crystal; space group; case; method; remark; result; measured
hexagonal AlI3O9; P63; -; HSE03; -; calculated minimum vertical band gap 4.367 eV; -
trigonal AlAsNSb; P3m1; keeping the InAlNSb lattice; PET-OMAD-S (machine-learned potential); -; lowest zone-center optical phonon frequency (negative if imaginary) -173.4 cm⁻¹; -
wurtzite cadmium monosulfide; -; -; GGA-PBEsol; doubtful; εs 9.6; static permittivity = 9.53 (single crystal, SAW substrate)
orthorhombic NiPSc; Pnma; -; GGA-PBE; -; "theoretical density 5.302 g/cm^3; average nearest-neighbor distance 2.445 Å; lattice parameter along the a axis 6.347 Å; b-axis lattice constant 3.743 Å; lattice constant c 7.100 Å; average Sc-site bond length (13 nearest neighbors) 2.857 Å"; -